Calculated properties

Within HSE12s, ZnAlAsSe (R3m, No. 160) is found to have an average electron effective mass of 0.15 m_0.

KAcSeTe (R3m, No. 160) was studied in DFT (r2SCAN), where its average electron effective mass equals 0.53 m_0.

Within hybrid DFT (HSE06), CaPb2SnTe4 (P2/m) (remark: doubtful) is found to have an average electron effective mass of 0.13 m_0.

Th2NAsO (P2/m, No. 10) was studied in hybrid DFT (HSE06), where its average electron effective mass equals 0.59 m_0.

Cu4Si2Se5S (Cm, No. 8) was studied in N12, where its average electron effective mass equals 0.15 m_0.

Within DFT (PBEsol), SrCaTi2F12 (R-3m, No. 166) is found to have an average electron effective mass of 4.68 m_0.

ScIn3GaN5 (R3m, No. 160) was studied in DFT (r2SCAN), where its average electron effective mass equals 0.13 m_0.

Mg3Zn3S5Se (Cm) was studied in mTASK, where its average electron effective mass equals 0.31 m_0.

Within BEEF-vdW, an ultrathin sheet of Sn3ZnO4 (Amm2, No. 38) (2 monolayers) is found to have an average electron effective mass of 0.52 m_0.

Within TASK, BaPb2Zr3O9 (C2, No. 5) is found to have an average electron effective mass of 0.67 m_0.

Within DFT (PBEsol), Na2CaMgBr6 (R3, No. 146) is found to have an average electron effective mass of 0.31 m_0.

Within WC, Mg2Sn3O8 (C2/m, No. 12) is found to have an average electron effective mass of 0.27 m_0.

bismuth antimonate (I41/a, No. 88) was studied in DFT (PBEsol), where its average electron effective mass equals 0.74 m_0.

Within vdW-DF, NbVO5 (P21/m, No. 11) is found to have an average electron effective mass of 2.01 m_0.

Within hybrid DFT (HSE06), Ag2TlAlS4 (I-4, No. 82) is found to have an average electron effective mass of 0.20 m_0.

Within rVV10, an ultrathin sheet of nickel dioxide (P63mc, No. 186) (3 monolayers) is found to have an average electron effective mass of 0.85 m_0.